Computed values

We ran LDA on the (010) face of ordered AlP₀.₂₅As₀.₇₅ [Cm] (6.0 Å film) and found that its ionization potential is 5.7 eV.

When the (110) surface of ZrPdSn [F-43m] (4.5 Å film) is calculated with PBEsol, the ionization potential is 4.1 eV.

When substitutional sulfur in Se [Pm3̄m] (1 in 64) is calculated with r²SCAN, the density of electronic states g(E) within roughly 0.4 eV on either side of the Fermi level is 0.491 states/eV per atom.

When zirconium substituting for tungsten (site 3 of 4) in ordered W₀.₈Mo₀.₂N [Amm2] (25% Zr) is calculated with PBE, the density of electronic states g(E) within roughly 0.4 eV on either side of the Fermi level is 0.416 states/eV per atom.

When the (001) face of rock-salt NY (9.7 Å film) is calculated with LDA, the electron affinity χ is 3.3 eV.

We ran LAK on BaO₆PbSn₂ [Pmm2] and found that its ΔHf is -2.1 eV/atom.

When the (112̄0) face of ordered Cd₀.₅Hg₀.₅BeS₂ [P3m1] (7.5 Å film) is calculated with PET-OMat-S+D3(BJ) (machine-learned potential), the surface energy γ is 0.3 J/m^2.

When Al2NP [P3m1] is calculated with PET-OMAD-S (machine-learned potential), the mean atomic volume is 15 Å³ per atom.